With r²SCAN with hybrid band edges, we obtain for a-Ti0.6Ga0.4O1.31N0.33 on top of GaN (remark: a learned potential made the glass; this method failed a lab check: barrier for electrons) an electron barrier of 0.744 eV.